Formula  Space group  Case  measured  Method  Result
Pd₂Pt₂GeSi₃  Pm  -  -  PET-OMAD-S (machine-learned potential)  softest optical mode frequency at q = 0 (negative if unstable) 60.28 cm^-1
MoSb  P-6m2  -  -  MACE-MPA-0 (machine-learned potential)  softest optical mode frequency at q = 0 (negative if unstable) 208.4 cm^-1
Nb₂TaPO₁₀  Pm  -  -  PET-OMat-S (machine-learned potential)  softest optical mode frequency at q = 0 (negative if unstable) -288.6 cm^-1
SnSe₂  -  isolated sheet, +6% equibiaxial in-plane strain  -  GGA-PBE  softest optical mode frequency at q = 0 (negative if unstable) 102.9 cm^-1
KI  Pm3̄m  biaxially strained by +2.4% in the (110) plane  unstrained KI (Fm-3m): refractive index = 1.62 (at 10600 nm); unstrained KI (phase not stated): electronic permittivity = 2.62 (4 K)  GGA-PBE  softest optical mode frequency at q = 0 (negative if unstable) 44.87 cm^-1; average ε_∞ 3.173; long-wavelength index of refraction (isotropic average) 1.781
ScGaO₃  R3c  at the lattice parameters of GaAlO₃  -  GGA-PBEsol  softest optical mode frequency at q = 0 (negative if unstable) 209.3 cm^-1; average ε_∞ 4.463; long-wavelength index of refraction (isotropic average) 2.113; optical birefringence (extraordinary minus ordinary) -0.056
ZrCoBi  F-43m  -1.5% uniaxial strain along [001]  -  MACE-MPA-0 (machine-learned potential)  softest optical mode frequency at q = 0 (negative if unstable) 181.2 cm^-1
CdCl2-type NiCl₂  -  -4.5% biaxial strain in (0001), no Poisson relaxation  -  PBE+D3(BJ)  softest optical mode frequency at q = 0 (negative if unstable) 177.2 cm^-1
greenockite (CdS)  -  sheared by +4.5% between the [0001] and [11̄00] axes  -  CHGNet 0.3.0 (machine-learned potential)  softest optical mode frequency at q = 0 (negative if unstable) 41.34 cm^-1
MoTi₂N₃  P3̄m1  -  -  SevenNet-0 (machine-learned potential)  softest optical mode frequency at q = 0 (negative if unstable) 96.91 cm^-1
WGeO₄  Cmmm  -  -  PET-MAD-S 1.6 (machine-learned potential)  softest optical mode frequency at q = 0 (negative if unstable) 137.1 cm^-1
tetragonal WSi₂  -  biaxially strained by -2.25% in the (100) plane  -  PET-OMat-S (machine-learned potential)  softest optical mode frequency at q = 0 (negative if unstable) 263.2 cm^-1